Simulation summary

A surface Al atom (bonded to 3 O, and to O of the adsorbate; 0.3 Å above the adsorbate-free surface's top heavy atom) beside intact adsorbed acetone on bare α-Al2O3(0001) (coverage 0.73 per nm²) was studied in r2SCAN+rVV10, where its bond length d(Al-O) equals 1.72 angstrom and its surface–adsorbate Al–O bond length equals 1.87 angstrom.